Calculated properties

Calculations on sulfur diffusion along the Σ5 (310)[001] symmetric tilt grain boundary in fcc iridium with RPBE (remark: the same calculation in r2SCAN missed its lab check) yield a segregation energy from its most stable site in bulk Ir (negative if bound) of -1.80 eV.